Simulation summary

formula; symmetry; functional; remark; minimum first-shell coordination distance d_min of Mn [Å]; d_max from Mn to its first coordination shell [Å]
MnNi10; C2/m; DFT (PBEsol); -; 2.460; 2.471
Co3 Mn1 Pt2; C2/m; DFT (PBEsol); -; 2.552; 2.612
Ir1 Mn1 O4; P2/m; r2SCAN+rVV10; doubtful; 1.907; 1.939
Co1 Fe2 Mn3; P2/m; DFT (PBEsol); -; 2.416; 2.446
Mn1 Ni2; C2/m; DFT (r2SCAN); -; 2.523; 2.545
Hf3 Mn2 Si4; C2/m; DFT (r2SCAN); -; 2.243; 2.337